Simulation summary

substitutional N at the O site in low-density amorphous InGaZnO4 (ρ = 4.75 g/cm³), O site originally coordinated by three Zn at 1.95, 2.00 and 2.05 Å and one In at 2.06 Å by HISS (remark: a learned potential made the glass; not checked against measurements, and a related check on crystals missed; one site in one model) → (+1/-1) CTL below the CBM 1.19 eV, (+1/-1) CTL above the VBM 2.27 eV
Si in Fd-3m, interstitial Na at the extrinsic stacking fault on (111), charge +1 by HSE06 on r2SCAN geometries (VASP) (remark: not checked against measurements) → ΔE_seg (most stable site in or adjacent to the fault, < 0 if bound) -0.709 eV
fluorinated anatase TiO2(101), with 5.2 terminal F and 5.2 bridging F per nm², etch step *TiF2 + *O + HF(g) + H2O(g) → *TiF2-F + *O-H + H2O(g) (HF splitting its H-F bond over TiF2 and O, with H2O as the proton's relay), 1.16 nm² supercell by r2SCAN+rVV10 (remark: not checked against measurements; a higher saddle may lie on the way; the product is barely a minimum; the saddle covers only a later part of the step; the saddle covers only part of the step) → barrier for the reverse step, starting from the adsorbed products 0.03 eV
clean TiN(100), reaction MoCl5 → MoCl4* + Cl* at a full inhibitor layer of benzotriazole (bound by benzotriazole → C6H4N3* + ½ H2; 5.0 per nm²), supercell area 1.78 nm², p_gas = 10 Pa by transition-state theory on r2SCAN+rVV10 (remark: not checked against measurements; from a constrained structure, not a true saddle; its electronic state is in doubt; the adsorbed precursor is ionized, so this holds only at about one per cell; the final products' energy is unknown; with estimated vibrations) → log10 of the net rate per site in s⁻¹ at 250 °C, ignoring competing reactions -35.0, log10 of the net rate per site in s⁻¹ at 400 °C, ignoring competing reactions -27.7, log10 of the net rate per site in s⁻¹ at 550 °C, ignoring competing reactions -23.1
beta-Si3N4 in P6_3/m, no. 176, Be_Si defect by r2SCAN with HSE06 band edges → zero-phonon energy for electron capture at a centre of charge -1 4.01 eV, reorganization energy for electron capture by the q = -1 defect 0.79 eV, average phonon energy for electron capture in charge state -1 96 meV, lower bound on the electron–phonon coupling strength (Huang–Rhys S) for electron capture at defect charge -1 8.2, classical activation energy for non-radiative electron capture by a centre of charge -1 3.27 eV, emission linewidth at 300 K for electron capture by the -1 charge state 0.67 eV
hydroxylated α-cristobalite SiO2(101) (single silanols, 4.9 OH/nm²), surface O atom (bonded to Si, and to Mo of the adsorbate; 0.4 Å below the adsorbate-free surface's top heavy atom) beside the adsorbed product of the step O-H* + Mo(NtBu)2(NMe2)2 → O-Mo(NtBu)2(NMe2)* + HNMe2, θ = 0.61 nm⁻² by r2SCAN on r2SCAN+rVV10 geometries (remark: the product may have lower forms) → Bader charge on O in the ground state -1.43 e, final-state Bader charge of O, including the core-hole charge -0.84 e
4H-SiC, In_Si defect, h configuration on the Si sublattice, M(q = 0) = 1 μ_B, M(q = -1) = 0 μ_B by HISS (remark: such values missed their lab check) → ΔE_rel at q = 0, initial geometry q = -1 0.34 eV, Huang–Rhys factor on the q = 0 potential energy surface, starting from the q = -1 structure 5.7, effective phonon energy at charge 0, 0/-1 configuration coordinate 52 meV, ΔE_rel at q = -1, initial geometry q = 0 0.43 eV, Huang–Rhys factor on the q = -1 potential energy surface, starting from the q = 0 structure 6.4, effective phonon energy at charge -1, 0/-1 configuration coordinate 60 meV
La–Si co-doped polar o-phase HfO2 (Pca2_1) with La on 6.25% and Si on 3.12% of cation sites, compensated by vacancies on 1.56% of O sites, fully relaxed (zero stress), one Hf29La2SiO63 SQS realization, single ferroelectric domain, Voigt axes 1 ∥ long lattice vector and 3 ∥ P counted from fluorite by DFT-r2SCAN (remark: not checked against measurements; a more distorted form of the stress-free polar phase is lower) → piezoelectric charge constant d33 -1.4 pm/V, piezoelectric charge constant d31 -4.0 pm/V, piezoelectric charge constant d32 -1.4 pm/V, piezoelectric charge constant d15 -2.6 pm/V, piezoelectric charge constant d24 8.5 pm/V, thin-film piezoelectric coefficient d33,f along c, substrate-clamped -3.12 pm/V
O vacancy in the vicinity of the a-In3GaZn2O8/a-HfO2 interface, a-HfO2 side, 5.5 Å from interface 1, site with 4 Hf nearest neighbors, Fermi level at the valence band maximum of a-In3GaZn2O8, O2 molecule reference by DFT-HSE06 (remark: one site in one model; a nearby site is lower; a lower state of another sort isn't counted; a lower structure may be missing; not checked against measurements) → E_f (q = +2) -0.43 eV
surface-bound HCN on (001)-oriented, Mo/N-terminated beta-phase Mo2N by optB88-vdW//rev-vdW-DF2 (remark: the same calculation in rev-vdW-DF2 missed its lab check) → adsorption energy E_ads (negative = bound) -2.30 eV, formation energy relative to CH4(g), NH3(g) and H2(g) 0.80 eV
amorphous indium gallium zinc oxide with an atomic ratio of In:Ga:Zn = 1:2:1, In atom (bonded to 6 O; 3.68 Å from the defect) at interstitial H (charge -1; as H on metal; nearest metals Zn at 1.7 Å, Ga at 1.9 Å, Ga at 2.5 Å, Ga at 2.8 Å and Zn at 3.1 Å) by DFT-r2SCAN (remark: not checked against measurements; a learned potential made the glass; usually not the lowest form at this charge; includes a lasting rearrangement of the glass; without the cell's charged background, about 0.2 eV higher per unit of positive charge; with the core hole its sign may differ) → ΔE_B(In 1s, initial state) with respect to the pristine-film In average -0.06 eV, defect-induced initial-state shift in the In 1s binding energy of the same atom -0.30 eV
amorphous indium gallium oxide (1:1 In:Ga) with one O replaced by N, threefold O site in the pristine host, with Ga at 1.83 Å and In at 2.11 and 2.16 Å by DFT-HSE06 (remark: a learned potential made the glass; not checked against measurements, and a related check on crystals missed; one site in one model) → (+1/-1) CTL above the VBM 1.77 eV
the Ru adatom on hcp Ru(11-21), ideal cut by DFT-PBEsol (remark: the same calculation in r2SCAN missed its lab check; this ideal face wouldn't be stable in equilibrium; the path runs obliquely to this direction) → energy barrier to migration parallel to [1-10] 1.14 eV, barrier height for migration crosswise to [1-10] 1.14 eV
GaN in P63mc, wurtzite structure, in compression along [2-1-10], other stresses relaxed by DFT-r2SCAN (remark: past the first instability in r2SCAN) → lateral strain ε_lat parallel to [0001] at 16% axial shortening 2.2 %, lateral strain ε_lat parallel to [0001] at 18% axial shortening 2.5 %, lateral strain ε_lat parallel to [0001] at 20% axial shortening 2.7 %, lateral strain ε_lat parallel to [0001] at 22% axial shortening 3.0 %, lateral strain ε_lat parallel to [0001] at 24% axial shortening 3.2 %, lateral strain ε_lat parallel to [0001] at 26% axial shortening 3.9 %
substitutional Ge on the N site (Ge_N) in freestanding monolayer h-BN by dielectric-dependent range-separated hybrid r2SCAN (remark: such values missed their lab check) → (+1/0) CTL above the VBM 1.82 eV, ε(+1/0) vs. vacuum -6.03 eV, (0/-1) CTL above the VBM 4.49 eV, ε(0/-1) vs. vacuum -3.35 eV
the product complex of the gas-phase reaction Hf(CH3O)(MeCp)2(CH3) + SiH3OH → Hf(OSiH3)(MeCp)2(CH3) + CH3OH, singlet; second reactant: a molecular model of a lone silanol, in its smallest model; surface modeled: silica by ωB97X-D3(BJ) → r_Hf–O (bond cleaved in the reaction) 3.95 Å, Mayer bond index of the Hf-O bond that the reaction cleaves 0.04, r_H–O (bond cleaved in the reaction) 1.85 Å, Mayer bond index of the H-O bond that the reaction cleaves 0.05, Hf–O distance (bond formed in the reaction) 2.01 Å, MBO of the Hf–O bond that forms in the reaction 0.77